Computed values

crystal & symmetry & system & functional & density of electronic states g(E) within roughly 0.2 eV on either side of the Fermi level [states/eV per atom] & highest spin moment of any atom [μ_B] \\
\hline
MnFeNi2 & I-4m2 & (100) surface, 3.6 Å film & r²SCAN & 0.851 & 4.135 \\